DFT results

NF₃ on Si(111) whose top Si atoms each carry one H, coverage 0.87 per nm², reacted: split into NF2 (on Si) and F (on Si), 1 F-N bond opened by RPBE-D3//r²SCAN+rVV10 (remark: not checked against measurements; other products may be lower) → energy of reactive adsorption from the gas phase, negative for exothermic adsorption -1.91 eV
WF₆ at bare θ-TaN(0001) with Ta termination, coverage 1.12 per nm², reacted: split into WF4 (on Ta) and 2 × F (on Ta), 2 W-F bonds opened by r²SCAN+rVV10 (remark: this method missed its lab check; the surface is metastable, as it has a lower form; other products may be lower) → energy of reactive adsorption from the gas phase, negative for exothermic adsorption -6.81 eV
AlMe2Cl adsorbed on bare CoSi2(111), ending in a Si-Co-Si trilayer, coverage 0.91 per nm², reacted: split into AlCH3Cl (on Co and Si) and CH3 (on Si), 1 Al-C bond opened by rev-vdW-DF2 (remark: not checked against measurements; counts from the monomer, though the vapour can be largely dimers; other products may be lower) → energy of reactive adsorption from the gas phase, negative for exothermic adsorption -1.99 eV
SiCl₄ adsorbate on a bare germanium (100) substrate, p(2×2) buckled-dimer surface, coverage 0.78 per nm², reacted: split into SiCl3 (on Ge) and Cl (on Ge), 1 Si-Cl bond opened by RPBE-D3//r²SCAN+rVV10 (remark: the same calculation in r2SCAN+rVV10 missed its lab check; other products may be lower) → energy of reactive adsorption from the gas phase, negative for exothermic adsorption -1.49 eV
HBr adsorbed on bare TiN(111), ending in Ti, coverage 1.08 per nm², reacted: split into Br (on Ti) and H (on Ti), 1 Br-H bond opened by RPBE (remark: the same calculation in r2SCAN+rVV10 missed its lab check; the slab's magnetism is unchecked; other products may be lower) → energy of reactive adsorption from the gas phase, negative for exothermic adsorption -3.79 eV
F₂ adsorbate on a hydroxylated TiO₂(001) anatase surface with a terminal OH coverage of 4.7 per nm², coverage 0.78 per nm², reacted: split into 2 × F (on Ti), 1 F-F bond opened by ωB97M-V//r²SCAN+rVV10 (remark: not checked against measurements; the real surface's reconstruction is left out; other products may be lower) → energy of reactive adsorption from the gas phase, negative for exothermic adsorption -2.15 eV
Hf(OEt)4 adsorbed on amorphous SiO2 with 4.1 OH per nm², coverage 0.34 per nm², reacted: split into HfC6H15O3 (on O) and C2H5O (on Si), 1 Hf-O bond opened by r²SCAN+rVV10 (remark: this method missed its lab check; one small patch, and a learned potential made the glass; counts from the monomer, though the vapour can be largely dimers; the surface is metastable, as it has a lower form; other products may be lower) → energy of reactive adsorption from the gas phase, negative for exothermic adsorption -1.97 eV
NbCl5 adsorbed on Ir(111), with a quarter layer of O in fcc hollows (2×2), coverage 0.98 per nm², reacted: split into NbCl4 (on Ir and O) and Cl (on Ir), 1 Nb-Cl bond opened by r²SCAN+rVV10 (remark: not checked against measurements; other products may be lower) → energy of reactive adsorption from the gas phase, negative for exothermic adsorption -3.50 eV
Cr(CO)₆ on the bare ruthenium (0001) surface, coverage 0.99 per nm², reacted: split into CrC4O4 (on Ru) and 2 × CO (on Ru), 2 Cr-C bonds opened by vdW-DF2 (remark: the same calculation in r2SCAN+rVV10 missed its lab check; other products may be lower) → energy of reactive adsorption from the gas phase, negative for exothermic adsorption -1.70 eV
H2S adsorbed on bare bixbyite In2O3(111), coverage 0.56 per nm², reacted: split into SH (on In) and H (on O), 1 S-H bond opened by r²SCAN+rVV10 (remark: not checked against measurements; other products may be lower) → energy of reactive adsorption from the gas phase, negative for exothermic adsorption -2.35 eV
SiH₂I₂ on the bare copper (111) surface, coverage 1.14 per nm², reacted: split into SiH2I (on Cu) and I (on Cu), 1 I-Si bond opened by rev-vdW-DF2 (remark: the same calculation in r2SCAN+rVV10 missed its lab check; other products may be lower) → energy of reactive adsorption from the gas phase, negative for exothermic adsorption -2.17 eV
SiMe3Cl adsorbed on GaN(0001), with OH on three in four of the top Ga atoms and H2O on the rest, coverage 0.95 per nm², reacted: split into SiC3H10O (with OH from the surface, unbound) and Cl (on Ga), 1 Si-Cl bond opened by HSE06-D3//r²SCAN+rVV10 (remark: not checked against measurements; the slab has an unscreened polarization field; the surface is metastable, as it has a lower form; other products may be lower) → energy of reactive adsorption from the gas phase, negative for exothermic adsorption -1.43 eV
HCl adsorbed on bare Si0.5Ge0.5(100), with buckled dimers (p(2×2)), coverage 0.82 per nm², reacted: split into Cl (on Si) and H (on Ge), 1 Cl-H bond opened by ωB97M-V//r²SCAN+rVV10 (remark: the same calculation in r2SCAN+rVV10 missed its lab check; one random arrangement of the alloy; other products may be lower) → energy of reactive adsorption from the gas phase, negative for exothermic adsorption -2.57 eV
Ta(NMe2)5 adsorbed on bare β-Ga2O3(010), coverage 0.73 per nm², reacted: split into TaC8H24N4 (on Ga and O) and C2H6N (on Ga), 1 Ta-N bond opened by RPBE-D3//r²SCAN+rVV10 (remark: not checked against measurements; the surface is metastable, as it has a lower form; other products may be lower) → energy of reactive adsorption from the gas phase, negative for exothermic adsorption -4.32 eV
SiHCl₃ on amorphous Al₂O₃ with 7.2 OH/nm², coverage 0.90 per nm², reacted: split into SiOH2Cl2 (with OH from the surface, unbound) and Cl (on Al), 1 Si-Cl bond opened by r²SCAN+rVV10 (remark: not checked against measurements; one small patch, and a learned potential made the glass; the surface is metastable, as it has a lower form; other products may be lower) → energy of reactive adsorption from the gas phase, negative for exothermic adsorption -1.44 eV
adsorbed WCl₆ on the hydroxylated (1̄11) surface of monoclinic ZrO₂, with 4.5 bridging OH groups per nm², coverage 0.75 per nm², reacted: split into WCl5 (on O and Zr) and Cl (on Zr), 1 W-Cl bond opened by ωB97M-V//r²SCAN+rVV10 (remark: not checked against measurements; other products may be lower) → energy of reactive adsorption from the gas phase, negative for exothermic adsorption -3.87 eV
MoO2Cl2 adsorbed on fluorinated bixbyite Y2O3(111), with 3.1 bridging F per nm², coverage 0.52 per nm², reacted: split into MoO2Cl (on O and Y) and Cl (on Y), 1 Mo-Cl bond opened by HSE06-D3//r²SCAN+rVV10 (remark: not checked against measurements; other products may be lower) → energy of reactive adsorption from the gas phase, negative for exothermic adsorption -3.17 eV
HF on clean β-Si₃N₄(0001), coverage 0.67 per nm², reacted: split into F (on Si) and H (on N), 1 F-H bond opened by HSE06-D3//r²SCAN+rVV10 (remark: not checked against measurements; the surface is metastable, as it has a lower form) → energy of reactive adsorption from the gas phase, negative for exothermic adsorption -4.15 eV
ClF3 adsorbed on AlN(0001), with NH2 on three in four of the top Al atoms and NH3 on the rest, coverage 1.00 per nm², reacted: split into F2Cl (unbound) and F (on H), 1 Cl-F bond opened by HSE06-D3//r²SCAN+rVV10 (remark: not checked against measurements; the slab has an unscreened polarization field; other products may be lower) → energy of reactive adsorption from the gas phase, negative for exothermic adsorption -3.67 eV
Ta(NMe2)5 adsorbed on hydroxylated monoclinic HfO2(-111), with 2.3 terminal OH and 2.3 bridging OH per nm², coverage 0.76 per nm², reacted: TaC10H31N5 (with H from the surface, on Hf and O) by ωB97M-V//r²SCAN+rVV10 (remark: not checked against measurements; other products may be lower) → energy of reactive adsorption from the gas phase, negative for exothermic adsorption -2.46 eV
SiH₂ on the bare tungsten (110) surface, coverage 0.88 per nm², reacted: split into Si (on W) and 2 × H (on W), 2 Si-H bonds opened by rev-vdW-DF2 (remark: the same calculation in r2SCAN+rVV10 missed its lab check; other products may be lower) → energy of reactive adsorption from the gas phase, negative for exothermic adsorption -5.05 eV
acetylacetone (enol) adsorbed on hydroxylated wurtzite ZnO(10-10), with 3.0 terminal OH, 3.0 bridging OH and 3.0 H2O per nm², coverage 0.75 per nm², reacted: split into C5H7O2 (on Zn) and H (on O), 1 O-H bond opened by rev-vdW-DF2//r²SCAN+rVV10 (remark: not checked against measurements; other products may be lower) → energy of reactive adsorption from the gas phase, negative for exothermic adsorption -0.41 eV
SiCl₄ on an initially clean (110) surface of GaAs, coverage 0.74 per nm², reacted: split into SiCl3 (on As) and Cl (on Ga), 1 Si-Cl bond opened by ωB97M-V//r²SCAN+rVV10 (remark: the same calculation in r2SCAN+rVV10 missed its lab check; other products may be lower) → energy of reactive adsorption from the gas phase, negative for exothermic adsorption -1.36 eV
PhSH adsorbed on bare Mo(110), coverage 0.89 per nm², reacted: split into C6H5S (on Mo) and H (on Mo), 1 S-H bond opened by rev-vdW-DF2 (remark: the same calculation in r2SCAN+rVV10 missed its lab check; other products may be lower) → energy of reactive adsorption from the gas phase, negative for exothermic adsorption -5.19 eV
CF₂ on rutile-phase SnO₂(110) bearing 4.7 singly coordinated OH and 4.7 bridging OH per nm², coverage 0.78 per nm², reacted: CHOF2 (with OH from the surface, on Sn) by r²SCAN+rVV10 (remark: not checked against measurements; depends on the slab's thickness; other products may be lower) → energy of reactive adsorption from the gas phase, negative for exothermic adsorption -2.15 eV
MoO2Cl2 adsorbed on amorphous InGaZnO4 with 6.9 OH per nm², coverage 0.86 per nm², reacted: split into MoO2Cl (on O) and Cl (on Ga), 1 Mo-Cl bond opened by RPBE-D3//r²SCAN+rVV10 (remark: not checked against measurements; one small patch, and a learned potential made the glass; the surface is metastable, as it has a lower form; other products may be lower) → energy of reactive adsorption from the gas phase, negative for exothermic adsorption -2.25 eV
HF on the bare tantalum (110) surface, coverage 0.81 per nm², reacted: split into F (on Ta) and H (on Ta), 1 F-H bond opened by vdW-DF2 (remark: the same calculation in r2SCAN+rVV10 missed its lab check; other products may be lower) → energy of reactive adsorption from the gas phase, negative for exothermic adsorption -2.87 eV
HCl on clean tetragonal SrTiO₃(001) with an outermost TiO₂ layer, coverage 0.83 per nm², reacted: split into Cl (on Ti) and H (on O), 1 Cl-H bond opened by HSE06-D3//r²SCAN+rVV10 (remark: not checked against measurements; the real surface's reconstruction is left out; other products may be lower) → energy of reactive adsorption from the gas phase, negative for exothermic adsorption -2.01 eV
SiCl₄ on unpassivated hexagonal La₂O₃(0001), coverage 0.83 per nm², reacted: split into SiCl3 (on La and O) and Cl (on La), 1 Si-Cl bond opened by ωB97M-V//r²SCAN+rVV10 (remark: not checked against measurements; other products may be lower) → energy of reactive adsorption from the gas phase, negative for exothermic adsorption -2.86 eV
Si₂H₆ adsorbed on a bare NiSi(010) slab, Pnma convention with the shortest lattice constant along b, coverage 0.89 per nm², reacted: split into Si2H4 (on Ni) and 2 × H (on Si), 2 Si-H bonds opened by vdW-DF2 (remark: not checked against measurements; the thin slab distorts; the surface is metastable, as it has a lower form; other products may be lower) → energy of reactive adsorption from the gas phase, negative for exothermic adsorption -0.96 eV
CO adsorbed on bare α-MoO3(010), coverage 0.77 per nm², reacted: CO2 (with O from the surface, unbound) by ωB97M-V//r²SCAN+rVV10 (remark: other products may be lower) → energy of reactive adsorption from the gas phase, negative for exothermic adsorption -0.18 eV